DFT results

Within PBEsol+DMFT, Fe5Si3 (P63/mcm) is found to have a maximum dynamically screened moment of a d shell in the paramagnetic state of 1.080 Bohr magnetons and a maximum instantaneous local moment of a d shell of 1.994 Bohr magnetons.
Within PBEsol+DMFT, Co_Ir in Cr3Ir (#223) (doped with 25% cobalt) is found to have a maximum dynamically screened moment of a d shell in the paramagnetic state of 0.384 Bohr magnetons and a maximum instantaneous local moment of a d shell of 2.028 Bohr magnetons.